{"compound": "Y₆AsSe₅", "space_group": "C2/m, #12", "method": "r2SCAN", "CIELAB lightness": 65, "CIELAB a* (+ red, − green)": 26, "yellowness (b*)": 50, "colour coordinate C* (CIELAB)": 56}
{"compound": "La2MgNi3P4", "space_group": "P-4m2", "method": "r2SCAN", "CIELAB lightness": 71, "CIELAB a* (+ red, − green)": 1, "yellowness (b*)": -2, "colour coordinate C* (CIELAB)": 2}
{"compound": "La3Cu8Zn", "space_group": "P3m1", "method": "r2SCAN", "CIELAB lightness": 82, "CIELAB a* (+ red, − green)": 0.00, "yellowness (b*)": 5, "colour coordinate C* (CIELAB)": 5}
{"compound": "Zr₂PtAuAl₂", "space_group": "P6̄m2, #187", "method": "r2SCAN", "CIELAB lightness": 78, "CIELAB a* (+ red, − green)": 0.00, "yellowness (b*)": 0.00, "colour coordinate C* (CIELAB)": 0.00}
{"compound": "Ba₃Au₄Zn₂", "space_group": "C2/m, #12", "method": "r2SCAN", "CIELAB lightness": 77, "CIELAB a* (+ red, − green)": 1, "yellowness (b*)": 5, "colour coordinate C* (CIELAB)": 5}
{"compound": "Y₆SnTe₃Se₂", "space_group": "C2/m, #12", "method": "r²SCAN+rVV10", "CIELAB lightness": 61, "CIELAB a* (+ red, − green)": -3, "yellowness (b*)": 0.00, "colour coordinate C* (CIELAB)": 3}
{"compound": "YMnCo", "space_group": "Imma, #74", "method": "r2SCAN", "CIELAB lightness": 79, "CIELAB a* (+ red, − green)": 1, "yellowness (b*)": 1, "colour coordinate C* (CIELAB)": 2}
{"compound": "Sc₄TaRh₅", "space_group": "P4/mmm, #123", "method": "r2SCAN", "CIELAB lightness": 71, "CIELAB a* (+ red, − green)": 7, "yellowness (b*)": 13, "colour coordinate C* (CIELAB)": 15}
{"compound": "TiVC₂", "space_group": "P6₃/mmc, #194", "method": "r2SCAN", "CIELAB lightness": 79, "CIELAB a* (+ red, − green)": 1, "yellowness (b*)": 10, "colour coordinate C* (CIELAB)": 10}
{"compound": "UNpNiOs", "space_group": "F4̄3m, #216", "method": "r2SCAN", "CIELAB lightness": 84, "CIELAB a* (+ red, − green)": 1, "yellowness (b*)": 3, "colour coordinate C* (CIELAB)": 3}
{"compound": "Zr₂Zn", "space_group": "Cmcm, #63", "method": "r2SCAN", "CIELAB lightness": 79, "CIELAB a* (+ red, − green)": 3, "yellowness (b*)": 0.00, "colour coordinate C* (CIELAB)": 3}
{"compound": "MgNiRh₂C", "space_group": "P4/mmm, #123", "method": "r2SCAN", "CIELAB lightness": 81, "CIELAB a* (+ red, − green)": 1, "yellowness (b*)": 8, "colour coordinate C* (CIELAB)": 9}
{"compound": "La4P2SeCl", "space_group": "P2/m", "method": "r²SCAN+rVV10", "CIELAB lightness": 41, "CIELAB a* (+ red, − green)": -2, "yellowness (b*)": -20, "colour coordinate C* (CIELAB)": 20}
{"compound": "MgRh₂Zn₂Ga₂", "space_group": "R3̄m, #166", "method": "r2SCAN", "CIELAB lightness": 75, "CIELAB a* (+ red, − green)": 2, "yellowness (b*)": 2, "colour coordinate C* (CIELAB)": 2}
{"compound": "La₂Pd₄GaGe₃", "space_group": "P4̄m2, #115", "method": "r2SCAN", "CIELAB lightness": 76, "CIELAB a* (+ red, − green)": 1, "yellowness (b*)": 11, "colour coordinate C* (CIELAB)": 11}
{"compound": "Sc₅Mg₄Au", "space_group": "P4/mmm, #123", "method": "r2SCAN", "CIELAB lightness": 79, "CIELAB a* (+ red, − green)": 1, "yellowness (b*)": 1, "colour coordinate C* (CIELAB)": 1}
{"compound": "MgCuAgAl", "space_group": "F4̄3m, #216", "method": "r2SCAN", "CIELAB lightness": 84, "CIELAB a* (+ red, − green)": 0.00, "yellowness (b*)": -8, "colour coordinate C* (CIELAB)": 8}
{"compound": "Zr3GaN", "space_group": "Cmcm", "method": "r2SCAN", "CIELAB lightness": 74, "CIELAB a* (+ red, − green)": 2, "yellowness (b*)": 2, "colour coordinate C* (CIELAB)": 3}
{"compound": "Nb₃VMo₄", "space_group": "Pmmm, #47", "method": "r2SCAN", "CIELAB lightness": 81, "CIELAB a* (+ red, − green)": -2, "yellowness (b*)": 1, "colour coordinate C* (CIELAB)": 2}
{"compound": "Hf6CoSi2", "space_group": "P-62m", "method": "r2SCAN", "CIELAB lightness": 77, "CIELAB a* (+ red, − green)": 2, "yellowness (b*)": 2, "colour coordinate C* (CIELAB)": 2}
{"compound": "LaRhPdSb₂", "space_group": "P4/nmm, #129", "method": "r2SCAN", "CIELAB lightness": 70, "CIELAB a* (+ red, − green)": -4, "yellowness (b*)": 2, "colour coordinate C* (CIELAB)": 4}
{"compound": "Y4InSnN2", "space_group": "P-6m2", "method": "r2SCAN", "CIELAB lightness": 77, "CIELAB a* (+ red, − green)": -2, "yellowness (b*)": 6, "colour coordinate C* (CIELAB)": 6}
{"compound": "Mg₂Ga₆Ge", "space_group": "Immm, #71", "method": "r2SCAN", "CIELAB lightness": 94, "CIELAB a* (+ red, − green)": 0.00, "yellowness (b*)": -1, "colour coordinate C* (CIELAB)": 1}
{"compound": "Mg₂ZrZn₄", "space_group": "Immm, #71", "method": "r2SCAN", "CIELAB lightness": 81, "CIELAB a* (+ red, − green)": 3, "yellowness (b*)": -1, "colour coordinate C* (CIELAB)": 3}